Calculated properties

Al₃Au₄FeO₈ [R3̄m], temperature: 300 by Boltzmann equation in PET-OMat, on a structure that the potential relaxed and DFT didn't → 4ph share of the total scattering rate of heat-carrying phonons at 300 K (phonon BTE with an ML potential) 9.1 %, Λ at κ_cum/κL = 0.5 (MLP-based phonon BTE, 300 K) 51.8 nm, 300 K lattice thermal conductivity (LTC) along a from the Peierls–Boltzmann equation using a machine-learned potential 17.21 W/m-K, κL along b at 300 K (BTE, MLIP) 17.21 W/m-K, phonon thermal conductivity along the c axis at 300 K from the BTE with an ML potential 23.97 W/m-K
tetragonal O₃SnTi by r2SCAN+U → ρ_calc 5.37 g/cc, energy above the convex hull of competing phases 100 meV atom⁻¹
Cu₂NbO₆Ta [C2/m] by r2SCAN+U → bulk modulus B 60 GPa
TaNbGeSi3 [P4mm] by DFT-r2SCAN → G 141 GPa, E 335 GPa
MgZnMnTi3O8 [R3m] by DFT-r2SCAN → maximum local magnetic moment 3.90 μ_B, magnetization 0.23 T, absolute spin polarisation at the Fermi level 100 %, lowest energy among non-FM spin configurations, referenced to FM -16.4 meV per magnetic atom
Si2S3 [R-3] by r2SCAN+rVV10 → G 15 GPa, E 38 GPa
Ga₂O₇Ti₂ [I4/m], (1 0 0) facet by DFT-r2SCAN (remark: may be polar) → surface energy γ 1.0 J/m2
Fe₂Zn [I4/mmm] by DFT-r2SCAN → magnetization M 1.7 Bohr magnetons per atom